Simulation summary

With HISS, we obtain for the Ir_i defect in 4H-SiC (net spin 1 μB at charge +2 and 0 μB at charge +1, in a metastable form at charge +2) (remark: one charge is never the lowest (negative U); such values missed their lab check) a FWHM at 0 K of the luminescence from electron capture by a centre of charge +2 of 0.38 eV.

Calculations on the Ir_Si defect in α-quartz SiO2 (net spin 0 μB at charge +1 and 1 μB at charge 0, in a metastable form at charge 0) with DD-r²SCAN (remark: a lower electronic state was found; such values missed their lab check) yield a full width at half maximum of the emission band at 0 K for hole capture at charge 0 of 0.58 eV.

Calculations on the Re_Si defect in β-Si3N4 (P63/m, no. 176) (net spin 1 μB at charge 0 and 0 μB at charge -1) with HISS (remark: such values missed their lab check) yield a FWHM at 0 K of the luminescence from electron capture by a centre of charge 0 of 0.51 eV and a full width at half maximum of the emission band at 0 K for hole capture at charge -1 of 0.50 eV.

Calculations on the Br_O defect in baddeleyite-type HfO2 (on the O site with 3 Hf neighbours at a mean 2.08 Å, net spin 0 μB at charge +3 and 1 μB at charge +2) with DD-r²SCAN (remark: it has rearranged away from the named sites; a lower electronic state was found; one charge is never the lowest (negative U); such values missed their lab check) yield a FWHM at 0 K of the luminescence from electron capture by a centre of charge +3 of 0.71 eV.

Calculations on the S_Si–V_Si complex in diamond cubic Si (Fd-3m, no. 227) (net spin 1 μB at charge +1 and 0 μB at charge 0) with HISS (remark: the spin is unsure; such values missed their lab check) yield a FWHM at 0 K of the luminescence from electron capture by a centre of charge +1 of 0.07 eV and a full width at half maximum of the emission band at 0 K for hole capture at charge 0 of 0.11 eV.

Calculations on the B_Ga–V_Ga complex in wurtzite GaN (P63mc, no. 186) (net spin 3 μB at charge 0 and 2 μB at charge -1, in a metastable form at charge -1) with r2SCAN (remark: the spin is unsure; such values missed their lab check) yield a FWHM at 0 K of the luminescence from electron capture by a centre of charge 0 of 0.30 eV and a full width at half maximum of the emission band at 0 K for hole capture at charge -1 of 0.34 eV.

Calculations on Cu on Ge's site in diamond-cubic Ge (Fd-3m) (net spin 1 μB at charge 0 and 2 μB at charge -1) with HSE06 (remark: the spin is unsure; such values missed their lab check) yield a FWHM at 0 K of the luminescence from electron capture by a centre of charge 0 of 0.05 eV and a full width at half maximum of the emission band at 0 K for hole capture at charge -1 of 0.03 eV.

With DD-r²SCAN, we obtain for Pt on Si's site in zinc-blende SiGe (F-43m) (an ordered alloy, net spin 1 μB at charge +1 and 2 μB at charge 0) (remark: the same atoms are lower as another defect; the spin is unsure; such values missed their lab check) a FWHM at 0 K of the luminescence from electron capture by a centre of charge +1 of 0.09 eV and a full width at half maximum of the emission band at 0 K for hole capture at charge 0 of 0.07 eV.